Simulation summary

We ran DFT-r2SCAN on Mn at a substitutional site (Mn_Si) in c-silicon (M_tot = 3 μ_B at q = 0, M_tot = 4 μ_B at q = -1) (remark: may be a broken-symmetry spin state; such energies were too low in their lab check) and found that its Eem for electron capture at q = 0 (vertical, if radiative) is 0.18 eV, its vertical photoionisation energy for electron release from charge state -1 is 0.32 eV, its Eem for hole capture at q = -1 (vertical, if radiative) is 0.45 eV and its vertical photoionization energy for hole emission from charge state 0 is 0.59 eV.
We ran r²SCAN+rVV10 on an inhibitor layer of ethanol (bound by EtOH → C2H5O* + ½ H2) on clean Mo(110) (in-plane cell area 1.54 nm², areal density of 0.7 molecules/nm²) and found that its A_vdW/A_surface, with A_vdW the area covered by the molecules' van der Waals spheres is 0.12, its D_max of the openings in the layer is 10.2 Å and its mean height of the topmost atoms of the molecules above the surface is 4.5 Å.
When the band of the scissor of NH2 bonded to Hf and Si (mixed with the scissor of NH2 bonded to Si; 2 modes per cell) at the reacting site after the step N-H* + HfCl4 → N-HfCl3* + HCl on α-cristobalite SiO2(101) with 4.9 NH2 per nm² (1.6 nm² cell) is calculated with rev-vdW-DF2 (remark: such values missed their lab check in r2SCAN+rVV10; one of several forms of this termination; the product may have lower forms), the harmonic vibrational frequency (intensity-weighted average) is 1524 cm^-1.
When a 2-atom Sb cluster on bare monoclinic HfO2(-111) (lowest heaped or upright form) is calculated with r²SCAN+rVV10 (remark: the heaped form may be barely stable, or a saddle), the minimum Sb-Sb interatomic distance in the cluster is 2.49 Å, the shortest adsorbate–O(surface) distance is 2.58 Å, the Bader net charge on the supported cluster (positive = electron-deficient) is 0.03 e, the sum of the Hirshfeld spin moments of the cluster atoms is 0.0 Bohr magnetons and the binding energy of the cluster to the surface, relative to the free cluster in the same frozen geometry (positive if bound) is 0.54 eV.
When a vacancy of Ge in rutile GeO2 (P42/mnm) (charge -4, atom: O with 2 Ge at 1.75 to 1.76 Å, 2.0 Å from the defect) is calculated with r²SCAN ΔSCF (remark: such values missed their lab check), the O 1s core-level binding energy shift from the defect-free crystal is -2.90 eV, the initial-state component of the oxygen 1s XPS chemical shift, referenced to the defect-free host is -3.11 eV and the final-state term of the O 1s CLS (referenced to the defect-free bulk) is 0.21 eV.
We ran HSE06 + Boltzmann transport with a constant mean free path on MoHfP (P-62m) (after r2SCAN structural relaxation) (remark: the same calculation in r2SCAN missed its lab check; the mean Hall coefficient's sign depends on the scattering that is assumed; so anisotropic that a polycrystal's value can lie far from the mean) and found that its ordinary RH (B ∥ a, B → 0, 295 K) is 5.17 ×10⁻¹⁰ m³/C, its low-field ordinary RH (295 K, H ∥ c) is -7.15 ×10⁻¹⁰ m³/C and its orientationally averaged weak-field ordinary Hall coefficient at 295 K is 1.06 ×10⁻¹⁰ m³/C.
When one CO2 molecule in amorphous silicon oxycarbide with 9% C and no H (modelled as Si42C10O64) (at one cell's lowest site, centred 2.97 Å from the nearest atom of the undisturbed glass, closest contact O to O 2.96 Å) is calculated with PBE0-D3(BJ) on r²SCAN+rVV10 geometries (remark: not checked against measurements; the glass is a bond-switching model; for the intact gas, which may also react with the glass), the binding energy of the dissolved species in the host (free gas as zero, negative if bound) is -0.38 eV.
When HCOOH* → HCO* + OH* on CO-precovered Ru(0001) (9.8 CO/nm²) (periodic surface cell of 1.02 square nanometres) is calculated with harmonic transition-state theory on r²SCAN+rVV10//rev-vdW-DF2 (remark: the same calculation in rev-vdW-DF2 missed its lab check on clean surfaces' barriers; the barrier may be too high, as the path starts above the reactants' lowest state), the base-10 logarithm of the forward reaction rate constant in s⁻¹ at 200 °C is 1.4, the base-10 logarithm of the forward reaction rate constant in s⁻¹ at 300 °C is 3.3, the base-10 logarithm of the forward reaction rate constant in s⁻¹ at 400 °C is 4.6 and the log10 of the backward rate constant in site⁻¹ s⁻¹ at 300 °C and unit coverages is 2.6.